Calculated properties

Compound	Space group	Case	Method	Remark	Result
a-Al2O3 surface at a coverage of 7.2 OH/nm²	-	band of the bend of OH bonded to three Al (the higher in wavenumber of 2 such; one mode per cell) at the reacting site before the step O-H* + HfCl4 → O-HfCl3* + HCl, computational cell 1.1 nm² in area	GGA-PBEsol	such values missed their lab check in r2SCAN+rVV10; one small patch, and a learned potential made the glass; other bonds also changed, which the equation doesn't show	harmonic vibrational wavenumber ν̃ 1399 cm^-1
substitutional Zn on the S site in freestanding 2H-MoS2 monolayer	-	-	r2SCAN+rVV10	such values missed their lab check	E(+1/0) - E_VBM 0.21 eV; E_CBM - E(+1/0) 1.56 eV; (+1/0) charge transition level relative to the vacuum level -5.95 eV; E(0/-1) - E_VBM 1.50 eV; E_CBM - E(0/-1) 0.27 eV; (0/-1) charge transition level relative to the vacuum level -4.66 eV
hydroxylated (101) face of α-cristobalite SiO2 with 4.9 OH nm⁻² present as single silanols	-	band of the Si-O stretch of OH bonded to Hf and Si (one mode per cell) at the reacting site before the step O-HfCl3* + Me2NNH2 → O-HfCl2(NHNMe2)* + HCl (earlier: HfCl4 binds at O-H and loses Cl as HCl), computational cell 1.6 nm² in area	GGA-PBEsol	not checked against measurements; less sure, as it couples to atoms that were held; rough, from few k-points	absolute IR intensity A per cell (E ∥ surface, both directions summed) 460 km/mol
Pt	Fm-3m	open step along [11-2] on the (111) surface, unreconstructed, one layer high	GGA-PBEsol	not checked against measurements; fitted to a few narrow terraces	inverse-square step repulsion constant A (A/w² contribution to the step energy per length at separation w) 1424 meV Å
β-Si3N4 (0001) with 6.0 NH2 and 6.0 NH per square nanometre, in which 4.0 NH2 per square nanometre have been exchanged for Cl	-	one impact of a neutral 25 eV Ar atom, 0° incidence, line of flight 1.45 Å from Cl located 0.3 Å above the top and 1.65 Å from H located 0.8 Å under the top, surface temperature 0 K, at the frame of greatest force on the projectile	r2SCAN+rVV10 on r2SCAN geometries	not checked against measurements; one trajectory, not a mean	potential energy with respect to the substrate at rest and the projectile at infinite separation 9.08 eV
As-vacancy defect near the interface of pseudomorphically strained In0.5Ga0.5As on InP(001)	-	d_int = 3.7 Å in In0.5Ga0.5As (interface #1), 1NN shell: 2 Ga, 2 In	HISS	one site in one model; one charge is only metastable; the same calculation in HSE06 missed its lab check	(+3/+1) charge transition level above the VBM of In0.5Ga0.5As -0.06 eV; (+2/+1) charge transition level above the VBM of In0.5Ga0.5As -0.35 eV; (+1/0) charge transition level above the VBM of In0.5Ga0.5As 1.00 eV
wurtzite gallium nitride	P63mc	Li–H defect pair (Li_Ga–H_i), charge +1, spin 1, about Cs symmetry, nucleus: Ga with 4 N at 1.91 to 1.96 Å, 3.84 Å from the atom with the most spin, mean of 2 alike	r2SCAN on HSE06 geometries	-	⁶⁹Ga quadrupole coupling constant -13.0 MHz; spin density integrated over the atom's Voronoi cell 0.000 electrons
ordered Ga0.875Al0.125As	F-43m	Al-site Si, ordered phase of the alloy	r2SCAN with HSE06 band edges + a hydrogenic model with r2SCAN's band mass	spin-orbit coupling matters here, and is left out; this method missed its lab check	E(+1/0) - E_VBM 1.48 eV; E_CBM - E(+1/0) 0.01 eV